Formula  Space group  Method  E_f [eV per atom]
CuPt8  I4/mmm  PBEsol  -0.05